DFT results

Within DFT-r2SCAN, CuGaAl$_{4}$Se$_{8}$ (P$\bar{4}$2m, No. 111) is found to have a computed a$_{V}$ (lowest direct gap) of -0.02 eV and a bulk modulus of elasticity of 45.3 GPa.
Within DFT-r2SCAN, Bi$_{3}$InTa$_{4}$O$_{16}$ (P1, No. 1) is found to have a computed a$_{V}$ (lowest direct gap) of 1.74 eV and a bulk modulus of elasticity of 125 GPa.